formula & symmetry & case & theory & remark & result \\
\hline
tetragonal ZnCd$_4$S$_4$Te & I$\bar{4}$m2 & (100)-oriented surface, film thickness 4.1 Å & DFT (LDA) & doubtful: it includes the strain energy of another functional's geometry & γ$_{surf}$ 0.40 J m⁻² \\
trigonal CsGeO$_6$I & P312 & I$_{\mathrm{i}}$ (q = 0), 27-atom supercell, referenced to the pure elements & DFT (LDA) & doubtful: it includes the strain energy of another functional's geometry & ΔE$_f$ 1.18 eV \\
tetragonal Mo-Ru-Al compound Mo$_2$RuAl$_5$ & P4/mmm & V$_{\mathrm{Al}}$ (q = 0) (next to 8 Al and 4 Mo), 32-atom simulation cell & DFT-r2SCAN & - & average outward displacement of the defect's nearest neighbors -0.013 Å; maximum change in position of a host atom 0.081 Å \\
δ-SnAu & P6$_3$/mmc & Si$_{\mathrm{Sn}}$, with 12.5% silicon & MS1 & - & density of states within about 0.4 eV of the Fermi energy 0.355 states/eV per atom \\
In4GaPSb4 & Cm & (010) surface, 8.9 Å film & DFT-PBEsol & - & IP 4.68 eV \\
vacancy-ordered double perovskite HfCs$_2$Br$_6$ & - & (111)-oriented surface, film thickness 12.4 Å & rMS-RPBEl & - & conduction band minimum below the vacuum level 2.60 eV \\
monoclinic silver nickel oxide AgNiO$_2$ & C2/c & - & DFT (LDA) & - & net magnetic moment μ 0.17 μB/atom \\
ZnTe & R-3m & sheet, 1 layer & r2SCAN+D3(BJ) & - & hole conductivity effective mass (directional harmonic mean) 0.247 m_0 \\